- GaZnFe4N2 (P-6m2): HSE06 (remark: doubtful: the cell isn't fully relaxed) V/N 11.3 Å³ per atom